DFT results

Crystal & Case & Method & Remark & O 1s XPS binding energy shift (initial-state approximation) referenced to the mean of all O sites in the defect-free film [eV] & Initial-state oxygen 1s core-electron binding energy minus that of the same atom without the defect [eV] \\
\hline
amorphous InGaZnO4 of low density (5.24 g/cm³) & O atom (bonded to 2 In, 1 Ga and 1 Zn; 3.52 Å from the defect) at interstitial H (charge +1; as a hydroxyl; nearest metals Ga at 2.4 Å, Zn at 2.4 Å, In at 3.1 Å, Ga at 3.3 Å and Ga at 3.3 Å) & DFT (r2SCAN) & not checked against measurements; a learned potential made the glass; without the cell's charged background, about 0.2 eV higher per unit of positive charge; with the core hole its sign may differ & 0.02 & 0.02 \\